Calculated properties

With LDA, we obtain for a Zr substitutional on Ti (Zr(Ti)) in TiMo3Al3 (R3) (substituted fraction x = 1/5) a lattice constant a of 11.69 Å, a lattice constant c of 2.688 Å, a mean distance from the doped site to its 11 nearest neighbours of 2.802 Å and a change in volume per atom of 1.167 %. With r²SCAN, we obtain for an In substitutional on Al (In(Al)) (site 3 of 3) in TiTaAl6 (Cmmm) (substituted fraction x = 1/24) a lattice constant a of 5.443 Å, a lattice constant b of 8.585 Å, a lattice constant c of 5.431 Å, a mean distance from the doped site to its 12 nearest neighbours of 2.874 Å and a change in volume per atom of 1.479 %. Calculations on a Zn substitutional on Si (Zn(Si)) in CoNi3Si8 (Pm-3m) (substituted fraction x = 1/16) with PBE yield a lattice constant a of 5.413 Å, a mean distance from the doped site to its 4 nearest neighbours of 2.416 Å and a change in volume per atom of 0.397 %. Calculations on Cd substituting for Al (next to 2 As and 2 P) in Al3P2As (Imm2) (1 in 15) with PBEsol yield a lattice constant a of 3.906 Å, a lattice constant b of 11.80 Å, a lattice constant c of 5.592 Å, a mean distance from the doped site to its 4 nearest neighbours of 2.549 Å and a change in volume per atom of 1.129 %.